Simulation summary

acetone adsorbed on bare α-MoO3(010), coverage 0.77 per nm², intact; r2SCAN+rVV10; shortest nonbonded distance from adsorbate O to surface Mo 3.23 Å